DFT results

According to DFT-r2SCAN, an In atom (with a share of the trapped electrons; neighbours O at 2.10, 2.36, 2.55 and 2.60 Å; nearest metal In at 3.32 Å; 1.81 Å from the defect) at an O vacancy (charge 0; the missing O was bonded to 3 In; nearest metals In at 1.8 Å, In at 2.3 Å, In at 2.3 Å, Ga at 3.6 Å and Zn at 3.6 Å) in low-density a-InGaZnO4 model with ρ = 5.53 g·cm⁻³ (remark: such values missed their lab check, which had only other elements; a learned potential made the glass) has a ¹¹⁵In quadrupole coupling C_Q (eQV_zz/h) of -432 MHz and a quadrupolar asymmetry of 0.40.